{"compound": "a-SiO2 with 4.1 OH/nm²", "system": "reaction O-H* + (O)2InMe* → (O)3In* + CH4 (later ligand exchange; following O-H* + InMe3 → O-InMe2* + CH4 and then O-H* + O-InMe2* → (O)2InMe* + CH4; the grafted In is bonded to two O of the surface), cell cross-section 1.45 nm² parallel to the surface", "method": "r2SCAN+rVV10", "remark": "this method missed its lab check on barriers; may be largely strain; one patch of a glass that a learned potential made", "activation barrier (from the start of the path) [eV]": 1.37, "overall barrier (largest rise from any state to a later one, desorption included) [eV]": 1.37}
{"compound": "Si(100)(2×1)-Cl, one Cl atop each dimer atom", "system": "etch step (*Ge)2SiCl2 + Cl2(g) → (*Ge)SiCl3 + *GeCl (Cl2 breaking the Si-Ge back bond; once the site has reacted with 1 Cl2; Ge in place of two of the site's Si neighbours), simulation cell with a 1.18 nm² cross-section parallel to the surface", "method": "RPBE//r2SCAN+rVV10", "remark": "r2SCAN+rVV10 missed its lab check on barriers; a lower path may exist; includes the strain of a crowded layer", "activation barrier (from the adsorbed state) [eV]": 1.12, "transition-state energy (relative to the separated reactants) [eV]": 1.23, "reverse barrier [eV]": 2.60, "overall barrier (largest rise from any state to a later one) [eV]": 1.23}